LC-ωPBE run on a Si dangling bond (backed by two Si and one Ge) near the interface of HfO2/SiO2 on Si0.75Ge0.25(001) strained to Si, 0.4 Å into the Si0.75Ge0.25 from interface 1, the upper (001) face of Si0.75Ge0.25 against SiO2, total charge 0, reaction: among the atoms of Si• + HF, a step that breaks Ge-Si, Hf-F and O-H and forms Si-F and Si-H (remark: one path at one site in one model; a more direct path may be much lower; not checked against measurements) finished: apparent activation energy relative to the separated neutral dangling bond and gas-phase HF = 1.26 eV
LC-ωPBE run on dangling bond of Si3≡Si• type near the Si(001)/HfSiO4 interface, 0.6 Å into the Si from interface 1, the upper (001) face of Si against HfSiO4, total charge 0, reaction: Si• + HF → Si-F + H (remark: one path at one site in one model; the released atom ends up bonded, not free; more than one step, with one saddle converged; not checked against measurements) finished: apparent activation energy relative to the separated neutral dangling bond and gas-phase HF = 0.90 eV
LC-ωPBE run on a Ge dangling bond (backed by two Ge and one O) near the interface of Al2O3 on Ge(001), 0.3 Å into the Ge from interface 2, the lower (001) face of Ge against Al2O3, total charge 0, reaction: Ge• + HF → Ge-F + H (remark: one path at one site in one model; the released atom ends up bonded, not free; not checked against measurements) finished: apparent activation energy relative to the separated neutral dangling bond and gas-phase HF = 0.14 eV, relative energy of the final state (zero: separated neutral dangling bond and HF gas molecule) = 0.02 eV, energy of the separated products relative to the separated reactants = 1.43 eV
HSE run on Ga dangling bond back-bonded to three N atoms near the interface of SiO2 on the polar faces of GaN, 0.7 Å into the GaN from interface 1, the Ga face, (0001), of GaN against SiO2, total charge 0, reaction: among the atoms of Ga• + HF, a step that breaks N-Ga, Ga-F and O-H and forms Ga-H, Ga-F and Ga-O (remark: one path at one site in one model; a more direct path may be much lower; more than one step, with one saddle converged; not checked against measurements) finished: apparent activation energy relative to the separated neutral dangling bond and gas-phase HF = 0.80 eV
HISS run on Ga dangling bond back-bonded to three N atoms near the interface of SiO2 on the polar faces of Al0.25Ga0.75N, 0.6 Å into the Al0.25Ga0.75N from interface 1, the metal face, (0001), of Al0.25Ga0.75N against SiO2, total charge 0, reaction: Ga• + HF → Ga-F + H (remark: one path at one site in one model; the released atom ends up bonded, not free; an end point may not be fully relaxed; more than one step, with one saddle converged; no saddle lies above both ends; not checked against measurements) finished: apparent activation energy relative to the separated neutral dangling bond and gas-phase HF = -0.49 eV
RPBE run on •Ga≡N3 defect near the Al2O3/Al0.25Ga0.75N(0001) interface, 0.9 Å into the Al0.25Ga0.75N from interface 1, the Ga face, (0001), of Al0.25Ga0.75N against Al2O3, total charge 0, reaction: Ga• + HF → Ga-F + H (remark: one path at one site in one model; the released atom ends up bonded, not free; not checked against measurements) finished: apparent activation energy relative to the separated neutral dangling bond and gas-phase HF = 1.76 eV, relative energy of the final state (zero: separated neutral dangling bond and HF gas molecule) = 1.36 eV, energy of the separated products relative to the separated reactants = 1.01 eV
r²SCAN+rVV10 run on a Si dangling bond (backed by two Si and one O) near the interface of SiO2 on Si(001), 1.2 Å into the Si from interface 1, total charge 0, reaction: Si• + HF → Si-F + H (remark: one path at one site in one model; the released atom ends up bonded, not free; more than one step, with one saddle converged; not checked against measurements) finished: apparent activation energy relative to the separated neutral dangling bond and gas-phase HF = 0.37 eV
r²SCAN+rVV10 run on dangling bond of Si3≡Si• type near the Si(001)/Al2O3 interface, 0.9 Å into the Si from interface 1, the upper (001) face of Si against Al2O3, total charge 0, reaction: Si• + HF → Si-F + H (remark: one path at one site in one model; the released atom ends up bonded, not free; more than one step, with one saddle converged; not checked against measurements) finished: apparent activation energy relative to the separated neutral dangling bond and gas-phase HF = -0.04 eV
HISS run on As• defect bonded to one each of Al, Ga and In near the Al2O3/In0.5Ga0.5As(001) (As-terminated) interface, 1.1 Å into the In0.5Ga0.5As from interface 1, the upper As-terminated (001) face of In0.5Ga0.5As against Al2O3, total charge 0, reaction: among the atoms of As• + HF, a step that breaks F-H and forms As-H (remark: one path at one site in one model; a more direct path may be much lower; not checked against measurements) finished: apparent activation energy relative to the separated neutral dangling bond and gas-phase HF = 0.25 eV